Calculated properties

Q: What does RPBE//rev-vdW-DF2 give for Ru(PhEt)(chd) adsorbed on Ru(0001) precovered with 1.3 PhEt per nm² (1.59 nm² cell, PhEt: ethylbenzene, chd: 1,3-cyclohexadiene) (remark: the same calculation in rev-vdW-DF2 missed its lab check on clean surfaces)?
A: The surface binding energy of the adsorbate, E$_{b}$ (negative if bound) is 1.14 eV and the weakening of adsorption relative to the clean surface (positive if weaker) is 0.75 eV.

Q: What does r²SCAN+rVV10 give for H2S adsorbed on α-quartz SiO2(0001) with 9.7 geminal silanols per nm² (coverage 0.70 per nm², intact) (remark: this method missed its lab check)?
A: The adsorption energy, negative when adsorption is favourable is -0.27 eV.

Task: estimate the rev-vdW-DF2//r²SCAN+rVV10 result for CF adsorbed on amorphous HfO2 with 6.7 OH per nm² (coverage 0.84 per nm², intact) (remark: not checked against measurements; one small patch, and a learned potential made the glass; at best metastable, as a reacted form is lower in r2SCAN+rVV10; a bond of the surface opens).
Answer: adsorption energy, negative when adsorption is favourable -2.47 eV

Task: estimate the HSE06-D3//r²SCAN+rVV10 result for atomic H adsorbed on AlN(10-10), with one F on each top Al and one H on each top N (θ = 1.08 nm⁻²) (remark: not checked against measurements).
Answer: adsorption energy, negative when adsorption is favourable -0.06 eV and adsorption energy with respect to 1/2 H$_{2}$(g) 2.21 eV